First-principles data

Within HSE06-D3(BJ)//r²SCAN+rVV10, the reaction O-H* + MoCl5 → O-MoCl4* + HCl at a full inhibitor layer of benzotriazole (bound by benzotriazole + OH* → C6H4N3* + H2O; 2.1 per nm²) on a-SiO₂ slab with 4.1 surface OH per nm² (1.45 nm² cell) (remark: not checked against measurements; one patch of a glass that a learned potential made; the slab has a lower form) is found to have a transition-state energy (relative to the separated reactants) of 0.02 eV, an activation barrier (from the adsorbed state) of 1.06 eV, a shift of the transition-state energy by the inhibitor (inhibited less uninhibited surface, each at its best site) of 0.53 eV, a reaction energy (from the separated reactants to the adsorbed products) of -0.27 eV and a reaction energy (from the separated reactants to the separated products) of -0.37 eV.